amorphous 1:1:2 indium-gallium-zinc oxide, O atom (bonded to 1 Ga and 3 Zn at 1.84 to 2.07 Å), defect-free quenched configuration #3
functional: LAK on r²SCAN geometries
remark: such values missed their lab check; a learned potential made the glass; the sign means little, as η is near 1
¹⁷O quadrupole coupling C_Q (eQV_zz/h): 1.86 MHz

amorphous InGaZnO4 (cooled at 3 K/ps), O atom (bonded to 2 In, 1 Ga and 1 Zn at 1.88 to 2.21 Å), defect-free, quenched sample 8
functional: r²SCAN with semicore states
remark: such values missed their lab check; a learned potential made the glass; the sign means little, as η is near 1
¹⁷O quadrupole coupling C_Q (eQV_zz/h): 1.74 MHz

amorphous InGaO_x (In/Ga = 3/1), O atom (bonded to 4 In at 2.14 to 2.30 Å), defect-free quenched configuration #2
functional: r²SCAN
remark: such values missed their lab check; a learned potential made the glass
¹⁷O quadrupole coupling C_Q (eQV_zz/h): 2.40 MHz
quadrupolar asymmetry parameter ηQ: 0.89

amorphous In-Ga-Zn oxide (In:Ga:Zn = 2:2:1), O atom (bonded to 2 In and 1 Ga at 1.87 to 2.15 Å), defect-free, quenched sample 2
functional: LAK on r²SCAN geometries
remark: such values missed their lab check; a learned potential made the glass
¹⁷O quadrupole coupling C_Q (eQV_zz/h): 5.73 MHz

amorphous 4:2:3 indium-gallium-zinc oxide, O atom (bonded to 3 In at 2.08 to 2.15 Å), defect-free quenched configuration #1
functional: HSE06 on r²SCAN geometries
remark: such values missed their lab check; a learned potential made the glass
¹⁷O quadrupole coupling C_Q (eQV_zz/h): 6.49 MHz

amorphous 1:3:6 indium-gallium-zinc oxide, O atom (bonded to 2 Ga and 2 Zn; 2.68 Å from the defect) at an O vacancy holding two H (charge +2; as one H on metal and a hydroxyl; the missing O was bonded to 1 In, 1 Ga and 2 Zn; nearest metals Ga at 1.9 Å, Zn at 2.0 Å, Zn at 2.2 Å, In at 3.1 Å and Ga at 3.5 Å)
functional: r²SCAN
remark: such values missed their lab check; a learned potential made the glass
¹⁷O quadrupole coupling C_Q (eQV_zz/h): -3.13 MHz
quadrupolar asymmetry parameter ηQ: 0.61

amorphous InGaO_x (In/Ga = 1/1), O atom (bonded to 2 In and 1 Ga; 3.97 Å from the defect) at interstitial H (charge -1; as H on metal; nearest metals In at 1.9 Å, In at 2.3 Å, In at 2.7 Å, In at 3.2 Å and Ga at 3.4 Å)
functional: r²SCAN
remark: such values missed their lab check; a learned potential made the glass; usually not the lowest form at this charge
¹⁷O quadrupole coupling C_Q (eQV_zz/h): 5.36 MHz
quadrupolar asymmetry parameter ηQ: 0.54